Simulation summary

Q: What does r2SCAN+rVV10 give for a surface Ni atom (bonded to 4 Si, and to Cl of the adsorbate; 0.2 Å above the adsorbate-free surface's top heavy atom) beside reacted SiH2Cl2 (split into ClH2Si (on Ni and Si) and Cl (on Si)) on NiSi(010) (clean surface, Pnma indexing, b = shortest axis) (adsorption density 0.89 nm⁻²) (remark: the thin slab distorts; the surface is metastable, as it has a lower form; other products may be lower)?
A: The smallest bonded Ni–Si distance is 2.22 Å, the maximum bond distance r_max(Ni–Si) is 2.35 Å and the surface–adsorbate Ni–Cl bond length is 2.45 Å.